{"compound": "orthorhombic MgSiN2", "space_group": "Pna21", "system": "interstitial Si", "method": "r²SCAN with HSE06 band edges", "transition level above valence band (0/-1) [eV]": 3.92, "transition level below conduction band (0/-1) [eV]": 1.61, "transition level above valence band (-1/-2) [eV]": 4.39, "transition level below conduction band (-1/-2) [eV]": 1.14}
{"compound": "RbBiCr4O14", "space_group": "P21/c", "system": "Bi vacancy", "method": "HSE06", "transition level above valence band (+3/+2) [eV]": 0.73, "transition level below conduction band (+3/+2) [eV]": 2.69, "transition level above valence band (+2/+1) [eV]": 0.98, "transition level below conduction band (+2/+1) [eV]": 2.45, "transition level above valence band (+1/-3) [eV]": 1.61, "transition level below conduction band (+1/-3) [eV]": 1.82}
{"compound": "ordered In0.875Al0.125P", "space_group": "F-43m", "system": "Mg substituting for In (Mg_In), site 24g at 0.0 0.25 0.25", "method": "HSE06", "transition level above valence band (0/-1) [eV]": 0.06, "transition level below conduction band (0/-1) [eV]": 1.64}
{"compound": "ordered BeSiAs0.5P1.5", "space_group": "C2", "system": "Al substituting for Be (Al_Be)", "method": "r²SCAN with HSE06 band edges", "transition level above valence band (+1/0) [eV]": 1.63, "transition level below conduction band (+1/0) [eV]": 0.05}